Sc3InS in Pnma, (101) surface | r2SCAN+rVV10 | γ_surf: 1.33 J/m^2
orthorhombic Ce3B2N4 in Immm, (110) surface plane | r²SCAN | γ_surf: 1.31 J/m^2
Sc3Zr2Sb3 in P63/mcm, (0001) surface | r²SCAN | γ_surf: 1.23 J/m^2
cubic intermetallic PrEuPd4 in F-43m, (211) surface plane | r²SCAN | γ_surf: 1.27 J/m^2
tetragonal intermetallic BaAl3Sn in I4mm, (001) surface plane | r²SCAN | γ_surf: 0.68 J/m^2
Hg8Zn3ReTe12 in P1, (011) surface | r2SCAN+rVV10 | γ_surf: 0.32 J/m^2
orthorhombic SrAg2GeSe4 in I222, (010) surface plane | r²SCAN | γ_surf: 0.24 J/m^2
cubic ScCo3C (scandium cobalt carbide) in Pm-3m, (111) surface plane | r²SCAN | γ_surf: 2.30 J/m^2
orthorhombic LaRu2B2 (lanthanum ruthenium boride) in Fddd, (111) surface plane | r²SCAN | γ_surf: 1.62 J/m^2
monoclinic Ag2HgGeTeSe3 in Cm, (110) surface plane | r2SCAN+rVV10 | γ_surf: 0.37 J/m^2
monoclinic Cu4ScAl3(SO4)8 in C2/m, (20-1) surface plane | r²SCAN (remark: may be polar) | γ_surf: 0.74 J/m^2
orthorhombic intermetallic ZrTiIr in Pnma, (012) surface plane | r²SCAN | γ_surf: 2.20 J/m^2
triclinic PtTe7Se32 in P1, (100) surface plane | r2SCAN+rVV10 (remark: may be polar) | γ_surf: 0.17 J/m^2
cubic intermetallic NdBi in Fm-3m, (100) surface plane | r²SCAN | γ_surf: 0.53 J/m^2
Sc6Ru7Al16 in Fm-3m, (100) surface | r2SCAN+rVV10 | γ_surf: 2.11 J/m^2
trigonal MgGeTeO6 in P-31c, (0001) surface plane | r2SCAN+rVV10 (remark: may be polar) | γ_surf: 2.53 J/m^2
spinel Y2CdS4 in Fd-3m, (311) surface | r²SCAN | γ_surf: 0.74 J/m^2
orthorhombic Mg2HgS3 (magnesium mercury sulfide) in Fdd2, (010) surface plane | DFT-LDA | γ_surf: 0.55 J/m^2
orthorhombic TiV2N (titanium vanadium nitride) in C2221, (201) surface plane | r²SCAN | γ_surf: 2.77 J/m^2
monoclinic intermetallic La3Ni4Al7 in C2/m, (10-1) surface plane, no spin | r2SCAN+rVV10 | γ_surf: 1.29 J/m^2
CrB in Cmcm, (131) surface | r²SCAN | γ_surf: 3.24 J/m^2
orthorhombic ordered Ba0.5Ca0.5Sn in Pmmn, (001) surface plane | r²SCAN | γ_surf: 0.28 J/m^2
rhombohedral LiScO2 (lithium scandium oxide) in R-3m, (0001) surface plane | r²SCAN (remark: may be polar) | γ_surf: 2.85 J/m^2
CaAl2O4-II, (010) surface plane | r²SCAN | γ_surf: 1.54 J/m^2
orthorhombic intermetallic ThCo2Al5 in Immm, (121) surface plane, no spin | r²SCAN | γ_surf: 1.70 J/m^2
monoclinic KTa2Te4 (potassium tantalum telluride) in C2/m, (100) surface plane | r²SCAN | γ_surf: 0.22 J/m^2
rhombohedral Y4Ti3SnO14 (yttrium titanium tin oxide) in R-3m, (10-11) surface plane | r²SCAN (remark: may be polar) | γ_surf: 1.55 J/m^2
high-temperature tetragonal La2NiO4, (103) surface plane, no spin | r²SCAN | γ_surf: 0.91 J/m^2
Ti4Cd2N in Fd-3m, (100) surface | r2SCAN+rVV10 | γ_surf: 1.57 J/m^2
tetragonal Ca4CdO5 (calcium cadmium oxide) in I4/m, (001) surface plane | r²SCAN | γ_surf: 0.78 J/m^2
triclinic intermetallic V2Mo13 in P-1, (1-21) surface plane | r²SCAN | γ_surf: 3.05 J/m^2
Heusler Ni2TiGa, (111) surface plane, no spin | GGA-PBEsol | γ_surf: 2.27 J/m^2